Computed values

Q: What does DFT-PBE give for TiN(110) (film 7.5 angstroms in thickness)?
A: The mean distance to the nearest neighbour is 2.028 Å, the distance between the film's outermost nuclei is 5.931 Å and the shortest distance between two atoms is 1.983 Å.

Task: estimate the DFT-PBEsol result for Cu₂InAl₃(110) (space group Fmm2, no. 42) (film 6.5 angstroms in thickness).
Answer: mean distance to the nearest neighbour 2.537 Å, distance between the film's outermost nuclei 5.225 Å and shortest distance between two atoms 2.451 Å

Task: estimate the DFT-PBE result for the (11-20) surface of In2PSb (space group R-3m) (8.0 Å film).
Answer: mean distance to the nearest neighbour 2.749 Å, distance between the film's outermost nuclei 6.312 Å and shortest distance between two atoms 2.569 Å

Task: estimate the DFT-PBEsol result for the (11-20) surface of GaAl2PAs2 (space group P3m1) (4.0 Å film).
Answer: mean distance to the nearest neighbour 2.350 Å, distance between the film's outermost nuclei 2.547 Å and shortest distance between two atoms 2.297 Å

Q: What does DFT-PBEsol give for the (010) surface of HfPtSi2 (space group Pmc21) (13.6 Å film)?
A: The mean distance to the nearest neighbour is 2.525 Å, the distance between the film's outermost nuclei is 12.62 Å and the shortest distance between two atoms is 2.442 Å.

Task: estimate the DFT (LDA) result for the (11-20) surface of WMoN2 (space group P3m1) (4.2 Å film).
Answer: mean distance to the nearest neighbour 2.047 Å, distance between the film's outermost nuclei 2.686 Å and shortest distance between two atoms 2.006 Å

Task: estimate the DFT-PBE result for a (110)-oriented slab of BN (~9 Å thick, outermost B replaced by In).
Answer: mean distance to the nearest neighbour 1.653 Å, height between the outermost atoms 9.398 Å and distance from a replaced site to the nearest atom of the rest of the film 2.260 Å

Q: What does DFT (LDA) give for NbSiC₂(101̄0) (space group P6₃mc, no. 186) (film 5.5 angstroms in thickness)?
A: The mean distance to the nearest neighbour is 1.871 Å, the distance between the film's outermost nuclei is 5.136 Å and the shortest distance between two atoms is 1.800 Å.

Q: What does DFT (LDA) give for wolframite-type ScTaO₄(001) (space group P2/c, no. 13) (film 10.1 angstroms in thickness)?
A: The mean distance to the nearest neighbour is 1.919 Å, the distance between the film's outermost nuclei is 9.253 Å and the shortest distance between two atoms is 1.830 Å.

Q: What does DFT-PBEsol give for a (0001)-oriented slab of Cu₂Al₃ (~10 Å thick, outermost Al replaced by Sn)?
A: The mean distance to the nearest neighbour is 2.515 Å, the height between the outermost atoms is 9.189 Å and the distance from a replaced site to the nearest atom of the rest of the film is 2.749 Å.

Task: estimate the DFT-PBE result for a (100)-oriented slab of In₃PAsSb (film thickness ca. 9 Å, Miller indices {100} in the underlying tetragonal lattice, N substitution at the outermost As positions).
Answer: mean distance to the nearest neighbour 2.541 Å, height between the outermost atoms 7.333 Å and distance from a replaced site to the nearest atom of the rest of the film 2.118 Å

Task: estimate the DFT (r2SCAN) result for the (11-20) surface of Ge2SiC (space group P3m1) (7.1 Å film).
Answer: mean distance to the nearest neighbour 2.046 Å, distance between the film's outermost nuclei 6.569 Å and shortest distance between two atoms 1.883 Å

Q: What does r2SCAN+D3(BJ) give for a 2D slab of SbPO₄ (space group P2₁/m, no. 11) (1-layer)?
A: The mean distance to the nearest neighbour is 1.608 Å, the height between the outermost atoms is 3.151 Å, the lattice constant a is 4.783 Å and the lattice constant b is 6.692 Å.

Q: What does DFT-PBE give for BiCu(112̄0) (space group P6₃/mmc, no. 194) (film 4.4 angstroms in thickness)?
A: The mean distance to the nearest neighbour is 2.613 Å, the distance between the film's outermost nuclei is 2.157 Å and the shortest distance between two atoms is 2.595 Å.

Q: What does DFT-PBE give for HfGeO₄(010) (space group Cmmm, no. 65) (film 13.4 angstroms in thickness)?
A: The mean distance to the nearest neighbour is 1.944 Å, the distance between the film's outermost nuclei is 12.81 Å and the shortest distance between two atoms is 1.859 Å.

Q: What does DFT-PBEsol give for NaLaO₂(001) (space group I4₁/amd, no. 141) (film 11.4 angstroms in thickness)?
A: The mean distance to the nearest neighbour is 2.373 Å, the distance between the film's outermost nuclei is 8.470 Å and the shortest distance between two atoms is 2.299 Å.

Task: estimate the DFT-PBEsol result for Sb₄Se₃Te₃(010) (space group C2/m, no. 12) (film 6.2 angstroms in thickness).
Answer: mean distance to the nearest neighbour 2.748 Å, distance between the film's outermost nuclei 4.442 Å and shortest distance between two atoms 2.587 Å

Q: What does DFT (LDA) give for a (110)-oriented slab of HfC (~10 Å thick, outermost C replaced by B)?
A: The mean distance to the nearest neighbour is 2.233 Å, the height between the outermost atoms is 8.395 Å and the distance from a replaced site to the nearest atom of the rest of the film is 2.305 Å.

Task: estimate the DFT-PBE result for IrPt₃(110) (space group P4/mmm, no. 123) (film 7.9 angstroms in thickness).
Answer: mean distance to the nearest neighbour 2.701 Å, distance between the film's outermost nuclei 5.864 Å and shortest distance between two atoms 2.663 Å

Q: What does DFT-PBE give for the (10-10) surface of alpha-NaS (space group P-62m) (17.7 Å film)?
A: The mean distance to the nearest neighbour is 2.492 Å, the distance between the film's outermost nuclei is 15.51 Å and the shortest distance between two atoms is 2.144 Å.

Q: What does DFT-PBEsol give for CePd₂Ga₂(100) (space group P4/nmm, no. 129) (film 4.2 angstroms in thickness)?
A: The mean distance to the nearest neighbour is 2.602 Å, the distance between the film's outermost nuclei is 2.983 Å and the shortest distance between two atoms is 2.508 Å.

Task: estimate the DFT (LDA) result for PbSnSb₂(112̄0) (space group P6̄m2, no. 187) (film 7.7 angstroms in thickness).
Answer: mean distance to the nearest neighbour 2.911 Å, distance between the film's outermost nuclei 5.428 Å and shortest distance between two atoms 2.855 Å

Task: estimate the DFT-PBEsol result for NaAgO(110) (space group F4̄3m, no. 216) (film 5.9 angstroms in thickness).
Answer: mean distance to the nearest neighbour 2.141 Å, distance between the film's outermost nuclei 4.378 Å and shortest distance between two atoms 2.016 Å

Task: estimate the DFT-PBEsol result for Ti₂NbN₃(001) (space group I4/mmm, no. 139) (film 6.4 angstroms in thickness).
Answer: mean distance to the nearest neighbour 2.073 Å, distance between the film's outermost nuclei 4.466 Å and shortest distance between two atoms 2.000 Å